First-principles data

Formula, Symmetry, Functional, Remark, Cell volume per atom [A^3/atom]
Pb₂ZrTiO₆, I4mm, GGA-PBE, -, 14.2
PtCu2, I4/mmm, MEAM (force field), doubtful: it relaxed to a cell whose proportions differ from the given one's by over 8%, 13.0
HfZrO₂STe, P2₁, MACE-MPA-0 (machine-learned potential), -, 16.8
Na₂Li₂InVO₆, Cm, PBE+U, -, 15.1
PtNiSi2, Pmc21, r2SCAN meta-GGA, -, 13.5
Al2NP, R3m, RPBE, -, 15.6
Hg₂ZnS₂Se, P3m1, PET-OMat-S+D3(BJ) (machine-learned potential), -, 24.8
HfZrTiMoSi₈, P2, GGA-PBE, -, 15.1